Calculated properties

With HSE, we obtain for a (010) slab of WCs2O2F4 (C2/m) (slab thickness = 9.2 Å) an average distance from each atom to its closest neighbor of 2.119 Å, a vertical distance between the film's topmost and bottommost nuclei of 9.114 Å and a minimum atomic pair distance r_min of 1.797 Å.